| formula | symmetry | system | theory | result |
|---|---|---|---|---|
| Y4InSnN2 | P-6m2 | 119Sn Mössbauer spectrum | DFT (r2SCAN) | isomer shift against CaSnO3 or SnO2 (Sn) 2.19 mm/s; quadrupole splitting (Sn) 2.97 mm/s; field gradient Vzz (Sn) -35.8 ×10²¹ V/m²; field gradient's asymmetry (Sn) 0.00 |
| MnSnOCl2 | Cmcm | 119Sn Mössbauer spectrum | r²SCAN+rVV10 | isomer shift against CaSnO3 or SnO2 (Sn) 3.38 mm/s; quadrupole splitting (Sn) -1.57 mm/s; field gradient Vzz (Sn) 17.2 ×10²¹ V/m²; field gradient's asymmetry (Sn) 0.80 |
| C12H10N2S2Sn | P-1, no. 2 | recoil-free γ-ray resonance absorption by tin-119 | r²SCAN+rVV10 | isomer shift against CaSnO3 or SnO2 (Sn) 1.23 mm/s; quadrupole splitting (Sn) 2.55 mm/s; field gradient Vzz (Sn) -28.3 ×10²¹ V/m²; field gradient's asymmetry (Sn) 0.74 |
| ordered Cs0.5Rb0.5SnCl3 | C2/c, no. 15 | recoil-free γ-ray resonance absorption by tin-119 | r²SCAN+rVV10 | isomer shift against CaSnO3 or SnO2 (Sn) 3.41 mm/s; quadrupole splitting (Sn) 1.39 mm/s; field gradient Vzz (Sn) -16.7 ×10²¹ V/m²; field gradient's asymmetry (Sn) 0.09 |
| K3Np3SnS8 | R-3m, no. 166 | recoil-free γ-ray resonance absorption by tin-119 | r²SCAN+rVV10 | isomer shift against CaSnO3 or SnO2 (Sn) 2.16 mm/s; quadrupole splitting (Sn) 0.05 mm/s; field gradient Vzz (Sn) -0.58 ×10²¹ V/m²; field gradient's asymmetry (Sn) 0.00 |
| Pt8Sn | I4/mmm, no. 139 | recoil-free γ-ray resonance absorption by tin-119 | DFT (r2SCAN) | isomer shift against CaSnO3 or SnO2 (Sn) 1.02 mm/s; quadrupole splitting (Sn) -0.03 mm/s; field gradient Vzz (Sn) 0.39 ×10²¹ V/m²; field gradient's asymmetry (Sn) 0.00 |
| Cu6AgSn | P-6m2 | 119Sn Mössbauer spectrum | DFT (r2SCAN) | isomer shift against CaSnO3 or SnO2 (Sn) 1.53 mm/s; quadrupole splitting (Sn) -0.03 mm/s |
| VRhSn | F-43m, no. 216 | recoil-free γ-ray resonance absorption by tin-119 | DFT (r2SCAN) | isomer shift against CaSnO3 or SnO2 (Sn) 1.51 mm/s; quadrupole splitting (Sn) 0.00 mm/s |
| Y2SnS4 | Fd-3m | 119Sn Mössbauer spectrum | r²SCAN+rVV10 | isomer shift against CaSnO3 or SnO2 (Sn) 3.92 mm/s; quadrupole splitting (Sn) 0.00 mm/s |
| LaNi2SnN | Cmcm, no. 63 | recoil-free γ-ray resonance absorption by tin-119 | DFT (r2SCAN) | isomer shift against CaSnO3 or SnO2 (Sn) 1.75 mm/s; quadrupole splitting (Sn) 0.39 mm/s; field gradient Vzz (Sn) -4.14 ×10²¹ V/m²; field gradient's asymmetry (Sn) 0.92 |
| Sr2CaSnH2 | Cmcm, no. 63 | recoil-free γ-ray resonance absorption by tin-119 | r²SCAN+rVV10 | isomer shift against CaSnO3 or SnO2 (Sn) 1.82 mm/s; quadrupole splitting (Sn) 0.54 mm/s; field gradient Vzz (Sn) -6.15 ×10²¹ V/m²; field gradient's asymmetry (Sn) 0.60 |
| La2YSn | P4/mmm, no. 123 | recoil-free γ-ray resonance absorption by tin-119 | DFT (r2SCAN) | isomer shift against CaSnO3 or SnO2 (Sn) 1.71 mm/s; quadrupole splitting (Sn) 0.13 mm/s; field gradient Vzz (Sn) -1.62 ×10²¹ V/m²; field gradient's asymmetry (Sn) 0.00 |
| RhPdPtSn | F-43m, no. 216 | recoil-free γ-ray resonance absorption by tin-119 | DFT (r2SCAN) | isomer shift against CaSnO3 or SnO2 (Sn) 1.33 mm/s; quadrupole splitting (Sn) 0.00 mm/s |
| Sc4SnGeN | Cmcm, no. 63 | recoil-free γ-ray resonance absorption by tin-119 | DFT (r2SCAN) | isomer shift against CaSnO3 or SnO2 (Sn) 1.77 mm/s; quadrupole splitting (Sn) 0.34 mm/s; field gradient Vzz (Sn) -4.12 ×10²¹ V/m²; field gradient's asymmetry (Sn) 0.19 |
| InGa2Sn | Cmcm, no. 63 | recoil-free γ-ray resonance absorption by tin-119 | DFT (r2SCAN) | isomer shift against CaSnO3 or SnO2 (Sn) 2.46 mm/s; quadrupole splitting (Sn) 0.23 mm/s; field gradient Vzz (Sn) -2.55 ×10²¹ V/m²; field gradient's asymmetry (Sn) 0.64 |
| Ca8Rh2Sn | C2/m, no. 12 | recoil-free γ-ray resonance absorption by tin-119 | DFT (r2SCAN) | isomer shift against CaSnO3 or SnO2 (Sn) 1.86 mm/s; quadrupole splitting (Sn) -0.67 mm/s; field gradient Vzz (Sn) 7.68 ×10²¹ V/m²; field gradient's asymmetry (Sn) 0.59 |
| Ca2Zn3Al4Sn | P-4m2 | 119Sn Mössbauer spectrum | DFT (r2SCAN) | isomer shift against CaSnO3 or SnO2 (Sn) 1.84 mm/s; quadrupole splitting (Sn) 0.65 mm/s; field gradient Vzz (Sn) -7.86 ×10²¹ V/m²; field gradient's asymmetry (Sn) 0.00 |
| RbNa2Sn2Br7 | Imm2, no. 44 | recoil-free γ-ray resonance absorption by tin-119 | r²SCAN+rVV10 | isomer shift against CaSnO3 or SnO2 (Sn) 4.02 mm/s; quadrupole splitting (Sn) 0.12 mm/s; field gradient Vzz (Sn) -1.46 ×10²¹ V/m²; field gradient's asymmetry (Sn) 0.37 |
| SrFeSn(PO4)3 | R-3, no. 148 | recoil-free γ-ray resonance absorption by tin-119 | DFT (r2SCAN) | isomer shift against CaSnO3 or SnO2 (Sn) -0.27 mm/s; quadrupole splitting (Sn) 0.06 mm/s; field gradient Vzz (Sn) -0.68 ×10²¹ V/m²; field gradient's asymmetry (Sn) 0.00 |
| Sc3ZrSn | P21/m, no. 11 | recoil-free γ-ray resonance absorption by tin-119 | DFT (r2SCAN) | isomer shift against CaSnO3 or SnO2 (Sn) 1.59 mm/s; quadrupole splitting (Sn) 0.23 mm/s; field gradient Vzz (Sn) -2.74 ×10²¹ V/m²; field gradient's asymmetry (Sn) 0.19 |
| Sc3Sn2 | P4/mbm | 119Sn Mössbauer spectrum | DFT (r2SCAN) | isomer shift against CaSnO3 or SnO2 (Sn) 1.82 mm/s; quadrupole splitting (Sn) -1.11 mm/s; field gradient Vzz (Sn) 13.3 ×10²¹ V/m²; field gradient's asymmetry (Sn) 0.28 |
| chalcopyrite CdSnAs2 | - | recoil-free γ-ray resonance absorption by tin-119 | r²SCAN+rVV10 | isomer shift against CaSnO3 or SnO2 (Sn) 1.80 mm/s; quadrupole splitting (Sn) 0.00 mm/s; field gradient Vzz (Sn) 0.049 ×10²¹ V/m²; field gradient's asymmetry (Sn) 0.00 |
| Rb2MnSnSe4 | Fddd, no. 70 | recoil-free γ-ray resonance absorption by tin-119 | r²SCAN+rVV10 | isomer shift against CaSnO3 or SnO2 (Sn) 1.47 mm/s; quadrupole splitting (Sn) -0.15 mm/s; field gradient Vzz (Sn) 1.73 ×10²¹ V/m²; field gradient's asymmetry (Sn) 0.48 |
| C2H12Cl6N6Sn | C2/c, no. 15 | recoil-free γ-ray resonance absorption by tin-119 | r²SCAN+rVV10 | isomer shift against CaSnO3 or SnO2 (Sn) 0.65 mm/s; quadrupole splitting (Sn) -0.04 mm/s; field gradient Vzz (Sn) 0.42 ×10²¹ V/m²; field gradient's asymmetry (Sn) 0.64 |
| Ag8Ga2Sn | Imm2, no. 44 | recoil-free γ-ray resonance absorption by tin-119 | DFT (r2SCAN) | isomer shift against CaSnO3 or SnO2 (Sn) 2.00 mm/s; quadrupole splitting (Sn) -0.25 mm/s; field gradient Vzz (Sn) 2.82 ×10²¹ V/m²; field gradient's asymmetry (Sn) 0.58 |
| HfFeIrSn | F-43m, no. 216 | recoil-free γ-ray resonance absorption by tin-119 | DFT (r2SCAN) | isomer shift against CaSnO3 or SnO2 (Sn) 1.13 mm/s; quadrupole splitting (Sn) -0.07 mm/s; field gradient Vzz (Sn) 0.82 ×10²¹ V/m²; field gradient's asymmetry (Sn) 0.00 |
| Cs2Mg2SnTe4 | C2/m, no. 12 | recoil-free γ-ray resonance absorption by tin-119 | r²SCAN+rVV10 | isomer shift against CaSnO3 or SnO2 (Sn) 3.83 mm/s; quadrupole splitting (Sn) -1.01 mm/s; field gradient Vzz (Sn) 12.1 ×10²¹ V/m²; field gradient's asymmetry (Sn) 0.06 |
| LaMgSn | Pnma, no. 62 | recoil-free γ-ray resonance absorption by tin-119 | DFT (r2SCAN) | isomer shift against CaSnO3 or SnO2 (Sn) 1.81 mm/s; quadrupole splitting (Sn) -0.97 mm/s; field gradient Vzz (Sn) 11.7 ×10²¹ V/m²; field gradient's asymmetry (Sn) 0.13 |
| ErPdSn | Pnma, no. 62 | recoil-free γ-ray resonance absorption by tin-119 | DFT (r2SCAN) | isomer shift against CaSnO3 or SnO2 (Sn) 1.64 mm/s; quadrupole splitting (Sn) -0.99 mm/s; field gradient Vzz (Sn) 12.0 ×10²¹ V/m²; field gradient's asymmetry (Sn) 0.02 |
| SnAsSe4 | C2/m, no. 12 | recoil-free γ-ray resonance absorption by tin-119 | r²SCAN+rVV10 | isomer shift against CaSnO3 or SnO2 (Sn) 1.37 mm/s; quadrupole splitting (Sn) -0.23 mm/s; field gradient Vzz (Sn) 2.76 ×10²¹ V/m²; field gradient's asymmetry (Sn) 0.14 |
| Mg6InSn2 | Immm | 119Sn Mössbauer spectrum | DFT (r2SCAN) | isomer shift against CaSnO3 or SnO2 (Sn) 2.36 mm/s; quadrupole splitting (Sn) 0.84 mm/s; field gradient Vzz (Sn) -8.96 ×10²¹ V/m²; field gradient's asymmetry (Sn) 0.92 |
| Sc5Sn2Bi2 | Cmce, no. 64 | recoil-free γ-ray resonance absorption by tin-119 | DFT (r2SCAN) | isomer shift against CaSnO3 or SnO2 (Sn) 1.79 mm/s; quadrupole splitting (Sn) -0.77 mm/s; field gradient Vzz (Sn) 9.32 ×10²¹ V/m²; field gradient's asymmetry (Sn) 0.10 |